{"formula": "CoNi2Si6", "sg": "P-3m1, No. 164", "case": "(0001) biaxial strain, ε = +0.5%", "xc": "GGA-PBE", "density of states N(E) averaged over approximately E_F ± 0.2 eV [states/eV per atom]": 0.204, "strain energy [meV atom⁻¹]": 0.678, "mean in-plane normal stress in the tension-positive convention [GPa]": 1.690}